PBE0-D3(BJ)/SMD//B3LYP-D4 with no outer waters gives the ligand-exchange reaction [Cu(C2H7NO)(H2O)2]⁺ + C2H7NO → [Cu(C2H7NO)2]⁺ + 2 H2O in aqueous solution (ligand, in any protonation state: ethanolamine) (remark: the same calculation in ωB97M-V/SMD missed its lab check; the method's mean absolute error on like measurements is 8.8 log units) a log₁₀ K_bind (25 °C) of 8.8.
r2SCAN+rVV10 predicts that HfO2 (Pca2₁) (on a (011) polar-phase template at -2% epitaxial strain, each phase in its own minimum-energy orientation) has a mean Hf charge state from Bader partitioning, positive for electron loss of 2.73 e and a mean O charge state from Bader partitioning, positive for electron loss of -1.36 e.
DFT (r2SCAN) gives the F dopant at the O site of amorphous In-Ga-O with cation ratio In:Ga = 3:1 (in place of an O atom that was bonded to Ga at 1.84 and 1.98 Å and In at 2.24 and 2.43 Å, Fermi level at the bottom of the conduction band, with 1/2 F2 and 1/2 O2 as references) (remark: a learned potential made the glass; not checked against measurements; one site in one model) a formation energy in charge state +1 of -1.11 eV.
DFT (r2SCAN) gives centrosymmetric orthorhombic (Pbcn) HfO2 with Lu dopants on 12.5% and Nb dopants on 12.5% of the metal sites (cell and ions relaxed to zero stress, single Hf24Lu4Nb4O64 SQS cell) (remark: not checked against measurements) a shortest edge length of the pseudo-cubic unit cell of 4.914 Å, a median of the three pseudocubic lattice parameters of 5.228 Å and a longest pseudocubic lattice constant of 5.752 Å.
DFT (r2SCAN) gives Zn-site Pd (PdZn) in ZnO (zinc oxide) (total spin moment of 3 μB in the +1 charge state and 2 μB in the 0 charge state) (remark: from an extrapolated curve; such barriers missed their lab check, and real ones can be far lower) an E_b,n (classical, CC diagram, q = +1 before capture) of 0.00 eV.
r2SCAN+rVV10 on rescaled r2SCAN geometries predicts that an O interstitial (O_{i}) in cubic TaC (tantalum carbide) (Fm-3m) (energetically favored site, oxygen surrounded by 1 C, supplied by H2O decomposition giving off H2) (remark: not checked against measurements) has a dissolution energy neglecting zero-point vibrations of 4.40 eV and an impurity solution energy after r2SCAN zero-point correction of 4.22 eV.
PBE0-D3(BJ)/SMD//B3LYP-D4 gives the aqueous cleavage of the Ga-O bond of Ga(OH)2(H2O)-OGa(OH)2(H2O) (a cluster model of Ga2O3) by HF with H3O⁺ (3 further explicit waters, etchant at 1 mol/L, its parts already together, a path on which the metal first binds the new group) (remark: this method missed its lab check; includes the metal's uptake of water; the metal may hold too few waters; forms with a further bridge, which can be much lower, were left out) a free energy of the pre-reaction complex with respect to the isolated reactants at 25 °C of -33.7 kJ mol⁻¹, a ΔG_TS1 relative to the sum of the isolated reactants (Ga–F bond making, T = 25 °C) of -14.1 kJ mol⁻¹, a G_rel of the intermediate after coordination of a new non-water ligand to the metal and before bond cleavage (25 °C, reference: separated reactants) of -73.3 kJ mol⁻¹, a ΔG(separated reactants → TS2) for Ga–O bond cleavage with transfer of hydrogen at 25 °C of -27.1 kJ mol⁻¹ and a ΔG of the product complex vs. separated reactants (25 °C) of -47.4 kJ mol⁻¹.
optB88-vdW//rev-vdW-DF2 predicts that Cu(111) with adsorbed AlH2I (remark: the same calculation in rev-vdW-DF2 missed its lab check on binding energies) has a harmonic Gibbs free energy of adsorption at 10 Pa and 200 °C of -0.61 eV, a harmonic Gibbs free energy of adsorption at 10 Pa and 300 °C of -0.36 eV and a harmonic Gibbs free energy of adsorption at 10 Pa and 400 °C of -0.11 eV.
r2SCAN+rVV10 predicts that SiMe3Cl adsorbed on amorphous SiO2 with 4.1 F per nm² (coverage 0.69 per nm², intact) (remark: one small patch, and a learned potential made the glass; the surface is metastable, as it has a lower form) has a closest-contact distance between adsorbate Cl and surface O atoms not bonded to each other of 3.14 Å and a largest Δd(Si-Cl) on adsorption of 0.010 Å.
G₀W₀@r2SCAN + r2SCAN relaxation energies gives B-site Co (CoB) in c-BN (remark: less sure for a partly filled d or f shell; the host's gap may be too narrow; not converged with the cell's size; not checked against measurements) a transition level ε(1+/2+) measured from the VBM of 0.72 eV.
HSE06 on r2SCAN geometries predicts that an O atom (bonded to 1 In and 2 Ga at 1.83 to 2.22 Å) in amorphous InGaZnO4 of low density (5.53 g/cm³) (defect-free, quenched sample 1) (remark: such values missed their lab check; a learned potential made the glass) has a ¹⁷O NMR quadrupolar coupling parameter C_Q of 4.34 MHz.
LAK on r2SCAN geometries predicts that a Zn atom (with a share of the trapped electrons; neighbours O at 1.95, 1.98 and 2.13 Å; nearest metal In at 2.72 Å; 1.77 Å from the defect) at an O vacancy (charge 0; the missing O was bonded to 3 In and 1 Zn; nearest metals Zn at 1.8 Å, In at 2.1 Å, In at 2.6 Å, In at 2.7 Å and Ga at 3.1 Å) in amorphous In-Ga-Zn-O (In:Ga:Zn = 4:2:3) (remark: such values missed their lab check; a learned potential made the glass) has a zinc-67 quadrupolar coupling C_Q of 18.4 MHz and an EFG asymmetry parameter η of 0.69.
r2SCAN+rVV10//rev-vdW-DF2 gives the reaction MoOI3* → MoI3* + O* on Si-terminated tetragonal MoSi2(112) (remark: this method puts whole depositions too far uphill) a ΔE_rxn (species adsorbed separately) of -0.79 eV.
harmonic transition-state theory on rev-vdW-DF2 predicts that the reaction CHNH2* → CHNH* + H* on Si-terminated C49-TiSi2(021) (axes a < c < b) (remark: this method missed its lab check on barriers; the surface itself rearranges) has a lg(k_fwd/s⁻¹) at 200 °C of 5.0, a lg(k_fwd/s⁻¹) at 300 °C of 6.3, a lg(k_fwd/s⁻¹) at 400 °C of 7.3 and a log10(k_rev/s⁻¹) at 300 °C, per site at unit coverages of 2.8.
ωB97M-V//r2SCAN+rVV10 predicts that the reaction Al* + Hdmae(g) → Al(dmae)* + H* (on O) (dmae = 2-dimethylaminoethoxide) at a top Al atom (originally bonded to 3 O) on clean (0001) facet of α-Al2O3 (1.37 nm² surface cell) (remark: not checked against measurements) has a ΔE_rxn for the ligand-uptake step of -3.57 eV.
DFT (r2SCAN) gives tetragonal LuAu4 intermetallic (I4/m) (geometry optimized at the r²SCAN level) a ρ₀λ product along a (constant mean free path approximation) of 16.5 ×10⁻¹⁶ Ω m², a resistivity–mean free path product for transport along c, constant-λ approximation of 15.6 ×10⁻¹⁶ Ω m² and a resistivity scaling figure of merit ρλ (constant-λ approximation, from orientation-averaged σ) of 16.2 ×10⁻¹⁶ Ω m².